When a MoOBr2 adsorbate on Si-terminated Mo3Si(110) bearing 11.8 O atoms nm⁻² (1.35 nm² cell) is calculated with rev-vdW-DF2 (remark: the surface itself rearranges; the layer rearranges into a higher form than its reference, and a lower one may exist; the layer has a lower arrangement that the search missed), the Mo-O bond length within the adsorbate is 1.89 Å.